Ni₂Cr₂Ge₂O₉(011̄2) [P3̄c1] by r²SCAN+U => E_surf 1.41 J m⁻²
Na₅Al(PO₄)₂F₂ [P3̄] by r2SCAN => total magnetic moment per atom 0.00 μB per atom
BaGe4O9 [P321], (10-10) surface by r2SCAN => E_surf 1.22 J m⁻²
Bi₈Zr₃Ti₅O₂₈ [P1] by r²SCANh, of the electrons alone, at long wavelengths => refraction index 2.346, refractive index anisotropy (Δn) 0.048
TbMgB₅O₁₀ [P2₁/c] by r²SCAN, quasi-harmonic to first order => average linear CTE at 300 K (r2SCAN) 5.2 ppm/°C, linear thermal expansivity α averaged from 300 K to 1000 K using the r2SCAN meta-GGA 6.9 ppm/°C, Grüneisen γ (300 K, r²SCAN) 0.94, (∂P/∂T)_V at 300 K (r2SCAN) 2.35 MPa/K, coefficient of thermal expansion α_a in the a direction at 300 K calculated with r2SCAN 4.9 ppm/°C, coefficient of thermal expansion α_b in the b direction at 300 K calculated with r2SCAN 5.3 ppm/°C
CdAl2GeP4 [I-42m], temperature: 300 by Boltzmann equation in r²SCAN => average κ_L (r2SCAN, 300 K) 20.7 W/mK, minimum over directions of the lattice thermal conductivity κ_l at 300 K from r2SCAN Boltzmann transport 18.67 W/mK, κ_L,max/κ_L,min at 300 K (r2SCAN, BTE) 1.16, average phonon linewidth-to-frequency ratio at 300 K from the Boltzmann transport equation with r2SCAN 0.55 %, off-diagonal share of the lattice thermal conductivity at 300 K from r2SCAN Boltzmann transport 0.42 %
La₃Ni₂B₂N₃ [I4/mmm] by Meep, on r²SCAN => wire grid polarizer contrast ratio at 248 nm 25.7 dB, wire-grid transmittance T at λ = 248 nm 47 %
Cu3Ge2Si3P6 [I-43m] by r2SCAN => total magnetic moment per atom 0.00 μB per atom